Simulation summary

amorphous InGaZnO4 with 6.9 OH per nm², loss peak (mostly the O-H stretch of hydrogen-bonded OH bonded to two Zn) in the infrared difference spectrum (after less before, reacting groups only, field normal to the surface, 20 cm-1 line width) of the step O-H* + O-SiH2(NHtBu)* → (O)2SiH2* + tBuNH2 (earlier: SiH2(NHtBu)2 binds at O-H and loses NHtBu as tBuNH2), 1.2 nm² cell; r2SCAN+rVV10 (remark: not checked against measurements; one small patch, and a learned potential made the glass; the product may have lower forms); IR intensity loss per cell (equivalent single line of the same peak height) 20 km/mol
alpha-cristobalite SiO2 (101) surface carrying 4.9 × 10¹⁴ single silanols/cm², loss peak (mostly the umbrella of CH3 bonded to Si) in the infrared difference spectrum (after less before, reacting groups only, field normal to the surface, 20 cm-1 line width) of the step O-SiMe3* + MoO2Cl2 → O-MoO2Cl* + SiMe3Cl (earlier: SiMe3(NMe2) binds at O-H and loses NMe2 as HNMe2), A_cell = 1.6 nm²; r2SCAN+rVV10 (remark: not checked against measurements; the product may have lower forms); IR intensity loss per cell (equivalent single line of the same peak height) 15 km/mol
hydroxylated monoclinic HfO2(-111), with 2.3 terminal OH and 2.3 bridging OH per nm², loss peak (mostly the O-H stretch of hydrogen-bonded OH bonded to two Hf) in the infrared difference spectrum (after less before, reacting groups only, field normal to the surface, 20 cm-1 line width) of the step O-H* + O-Hf(OH)3* → (O)2Hf(OH)2* + H2O (earlier: HfCl4 binds at O-H and loses Cl as HCl, then H2O replaces the grafted group's Cl with OH, releasing HCl (three times)), 1.3 nm² cell; r2SCAN+rVV10 (remark: not checked against measurements; the product may have lower forms); IR intensity loss per cell (equivalent single line of the same peak height) 31 km/mol
otherwise H-passivated (110) surface of Si, loss peak (mostly the Si-H stretch of SiH bonded to three Si) in the infrared difference spectrum (after less before, reacting groups only, field normal to the surface, 20 cm-1 line width) of the step GaCl3(g) → GaCl2* + Cl* (at two bonded surface atoms (bare Si and bare Si)), A_cell = 1.3 nm²; r2SCAN+rVV10 (remark: not checked against measurements; the product may have lower forms); IR intensity loss per cell (equivalent single line of the same peak height) 27 km/mol
Ge(100)-(2×1) with 0.5 ML OH and 0.5 ML H (one of each on every dimer, OH all on one side of the row), loss peak (mostly the O-H stretch of OH bonded to Ge) in the infrared difference spectrum (after less before, reacting groups only, field normal to the surface, 20 cm-1 line width) of the step O-H* + Hf(NMe2)4 → O-Hf(NMe2)3* + HNMe2, A_cell = 1.3 nm²; r2SCAN+rVV10 (remark: not checked against measurements; the product may have lower forms); IR intensity loss per cell (equivalent single line of the same peak height) 31 km/mol
bare Mo(110), loss peak (mostly the umbrella of CH3 bonded to C; the higher in wavenumber of 2 such) in the infrared difference spectrum (after less before, reacting groups only, field normal to the surface, 20 cm-1 line width) of the step Et* + H* → C2H6 (earlier: C2H6 dissociates at a bond to H), 1.1 nm² cell; r2SCAN+rVV10 (remark: not checked against measurements; the product may have lower forms); IR intensity loss per cell (equivalent single line of the same peak height) 3.7 km/mol
AlN(10-10) fully covered with Al–NH2 and N–H groups (one adsorbate per top-layer Al or N), loss peak (mostly the symmetric N-H stretch of weakly hydrogen-bonded NH2 bonded to Al) in the infrared difference spectrum (after less before, reacting groups only, field normal to the surface, 20 cm-1 line width) of the step N-H* + HfCl4 → N-HfCl3* + HCl, A_cell = 0.9 nm²; r2SCAN+rVV10 (remark: not checked against measurements; noisy force constants; the product may have lower forms); IR intensity loss per cell (equivalent single line of the same peak height) 1.5 km/mol
β-phase Si3N4 (0001) surface with areal densities of 6.0 OH/nm² and 6.0 NH/nm², loss peak (mostly the O-H stretch of hydrogen-bonded OH bonded to Si) in the infrared difference spectrum (after less before, reacting groups only, field normal to the surface, 20 cm-1 line width) of the step O-H* + Hf(NMe2)4 → O-Hf(NMe2)3* + HNMe2, A_cell = 1.5 nm²; r2SCAN+rVV10 (remark: not checked against measurements; the product may have lower forms); IR intensity loss per cell (equivalent single line of the same peak height) 15 km/mol